DFT results

According to PET-OMAD-S (machine-learned potential), Ga₇Ge₅ (Cm) (remark: doubtful; without LO-TO splitting) has a maximum zone-center phonon frequency (no LO-TO splitting) of 183 cm⁻¹. At the PBEsol+DMFT level, Pd3O8 (R-3) (on the lattice of Ni3O8) shows a calculated energy gap of 0.0 eV. According to GGA-PBEsol, Li₄SiGeS₆ (P1) has a ΔH_f of -1.0 eV/atom. At the GGA-PBEsol level, NaInS2 (I-42d) shows a ΔH_f of -0.9 eV/atom. According to GGA-PBEsol, Cd2InVAs4 (I-4) (+1.5% biaxial strain in the (001) plane) has a N(E) within ~0.2 eV of E_F of 0.189 states/eV per atom, an E_strain of 1.887 meV/atom and a ⟨σ_∥⟩ (tension positive) of 0.794 GPa. At the rVV10 level, scandium oxyiodide (C2/m) (biaxial ε_∥ = -3%, (100) plane) (remark: doubtful: two programs disagree under rVV10) shows an E_strain of 20.33 meV/atom. At the SevenNet-l3i5 (machine-learned potential) level, HgInSbSe (R3m) shows an elastic stiffness coefficient c44 of 12.16 GPa, a Voigt-Reuss-Hill Poisson ratio ν_VRH of 0.351, a polycrystalline P-wave velocity of 2.994 km s⁻¹, a polycrystalline transverse sound velocity of 1.433 km s⁻¹ and a Debye temperature from elastic wave velocities of 148.1 K. At the GW (G₀W₀@r²SCAN) level, silicon diselenide (P2₁/c) shows a calculated smallest valence-to-conduction band gap at the same k-point of 4.031 eV.